## PbSe$_{2}$ (C2/m)
r²SCAN+rVV10 shifted to the HSE06 gap results
refractive index along the b axis at 589 nm: 3.31
n (E ∥ c, λ = 589 nm): 3.55
refractive index at 589 nm normal to the bc plane: 4.15

## InCoCl$_{6}$ (C2)
r²SCAN+U+rVV10 shifted to the HSE06 gap results
index of refraction at 589 nm almost perpendicular to the ab-plane: 2.02
n(589 nm) at 6° from the a axis: 2.08
refractive index along the b axis at 589 nm: 2.08

## UScLiSe$_{4}$ (Imma)
r²SCAN+rVV10 shifted to the HSE06 gap results
RI at 589 nm (along a): 2.67
refractive index along the b axis at 589 nm: 2.98
n (E ∥ c, λ = 589 nm): 2.71

## C$_{7}$H$_{9}$ClN$_{4}$O (P$\bar{1}$)
r²SCAN+rVV10 shifted to the HSE06 gap results
n(589 nm) at 47° from the a axis: 1.55
refractive index at 23° from [001] at a wavelength of 589 nm: 1.85
n(589 nm) at 43° from the a axis: 2.01

## IrK$_{2}$Rb$_{2}$O$_{4}$ (C2/m)
r²SCAN shifted to the HSE06 gap results
n(589 nm) at 33° from the a axis: 1.74
refractive index along the b axis at 589 nm: 2.05
refractive index at 51° from [001] at a wavelength of 589 nm: 2.05

## InAg$_{2}$YO$_{4}$ (P$\bar{3}$m1)
r²SCAN shifted to the HSE06 gap results
refractive index perpendicular to the c axis at 589 nm: 2.22
n (E ∥ c, λ = 589 nm): 2.12

## C7H5CaNO5 (P21/c)
r²SCAN+rVV10 shifted to the HSE06 gap results
index of refraction at 589 nm almost perpendicular to the ab-plane: 1.64
refractive index along the b axis at 589 nm: 1.69
n(589 nm) at 4° from the a axis: 1.80

## Pb$_{2}$TiO$_{9}$As$_{2}$ (P2$_{1}$/c)
r²SCAN shifted to the HSE06 gap results
refractive index along the b axis at 589 nm: 2.13
n(589 nm) at 9° from the a axis: 2.14
index of refraction at 589 nm almost perpendicular to the ab-plane: 2.18

## ZnCdS$_{2}$ (R3m)
r²SCAN shifted to the HSE06 gap results
refractive index perpendicular to the c axis at 589 nm: 2.42
n (E ∥ c, λ = 589 nm): 2.46

## BaSbAsO$_{6}$ (P312)
r²SCAN shifted to the HSE06 gap results
refractive index perpendicular to the c axis at 589 nm: 1.83
n (E ∥ c, λ = 589 nm): 1.80

## GaCdIO$_{6}$ (P$\bar{3}$1c)
r²SCAN shifted to the HSE06 gap results
refractive index perpendicular to the c axis at 589 nm: 1.96
n (E ∥ c, λ = 589 nm): 1.92

## Pd$_{3}$KCs$_{2}$F$_{12}$ (C2)
r²SCAN shifted to the HSE06 gap results
n(589 nm) at 24° from the a axis: 1.75
refractive index at 57° from [001] at a wavelength of 589 nm: 2.18
refractive index along the b axis at 589 nm: 2.33